DFT results

Compound; Case; Theory; Remark; High-frequency dielectric constant along a; High-frequency relative permittivity ε∞ in the b direction; ε∞ (E ∥ c)
rutile-structured TiO₂ with 2 aluminum substituted for titanium and 1 missing oxygen atom per 8 formula units; (110) film, biaxial strain ε = -1%, minimum-energy configuration among those sampled, Cm space group, ideal rutile coordinates with a ≤ b; PBEsol on r2SCAN+rVV10 geometries; this method missed its lab check; 5.50; 5.50; 6.42
perovskite SrTiO3; (110) film clamped to the lattice of SrIrO3, space group Cc, pseudocubic axes a ≤ b; PBEsol on r2SCAN+rVV10 geometries; "this method missed its lab check; its symmetry isn't settled"; 6.21; 6.21; 5.92
TiO₂:Sn (rutile, 1 Sn_Ti in 8 f.u.); (101)-oriented film fully strained on IrO₂, P1̄ symmetry, axes of the ideal rutile cell; DFT-PBEsol; "the same calculation in PBEsol on the r2SCAN+rVV10 structure missed its lab check; for one orientation of the dopants"; 6.99; 6.74; 8.04
(111)-oriented rock-salt MgO/BeO superlattice; period of 3 + 1 cation planes, relaxed to zero stress, C2/m, pseudocubic frame with a ≤ b ≤ c; PBEsol on r2SCAN+rVV10 geometries; "this method missed its lab check; the rock-salt cell is probably only metastable"; 3.13; 3.17; 3.17
rutile-structured TiO₂ with 2 aluminum substituted for titanium and 1 missing oxygen atom per 16 formula units; most stable candidate in the search, +2% biaxially strained (100) layer with P1 symmetry, rutile prototype axes; PBEsol on r2SCAN+rVV10 geometries; "this method missed its lab check; the rutile cell can't hold a distortion that may lower it"; 6.10; 6.36; 7.47
perovskite SrTiO3 with 1 N for O and 1 F for O in 4 formula units; lowest arrangement found, stress-free, space group P1, pseudocubic axes a ≤ b ≤ c; DFT-PBEsol; "the same calculation in PBEsol on the r2SCAN+rVV10 structure missed its lab check; functionals give different space groups"; 6.03; 6.06; 6.03
anatase TiO₂ supercell of 16 formula units with 1 La and 1 Ta substituting for Ti; relaxed to zero stress, lowest-energy configuration sampled, SG C2, axes as in ideal anatase, a ≤ b; PBEsol on r2SCAN+rVV10 geometries; this method missed its lab check; 6.23; 6.23; 5.62
a (110) superlattice of rutile TiO2 and GeO2; 2 and 1 cation planes in turn, stress-free, space group Cmmm, the ideal rutile cell's axes a ≤ b; DFT-PBEsol; the same calculation in PBEsol on the r2SCAN+rVV10 structure missed its lab check; 6.21; 6.21; 7.51
rutile-structured TiO₂ with 2 gallium substituted for titanium and 1 missing oxygen atom per 8 formula units; lowest-energy arrangement considered, (101) film with in-plane lattice parameters fixed to those of RuO₂, SG P1, axes as in ideal rutile; PBEsol on r2SCAN+rVV10 geometries; "this method missed its lab check; for one orientation of the dopants"; 6.28; 6.07; 7.01
perovskite SrTiO3 with 1 Zr for Ti in 4 formula units; (001) film at -3% biaxial strain, space group P4, pseudocubic axes a ≤ b; PBEsol on r2SCAN+rVV10 geometries; "this method missed its lab check; for one orientation of the dopants"; 5.74; 5.74; 5.34
Sr₄Ti₃O₁₀ (Ruddlesden-Popper); (001) film clamped to the lattice of SrRuO3, space group Cmce, the ideal Ruddlesden-Popper cell's axes a ≤ b; DFT (LDA); "the same calculation in PBEsol on the r2SCAN+rVV10 structure missed its lab check; its symmetry isn't settled"; 5.75; 5.75; 5.54
SrTiO₃ (perovskite, 4 f.u. cell, 1 Hf in place of Ti); stress-free, space group P1, pseudocubic axes a ≤ b ≤ c; DFT-PBEsol; the same calculation in PBEsol on the r2SCAN+rVV10 structure missed its lab check; 5.58; 5.58; 5.44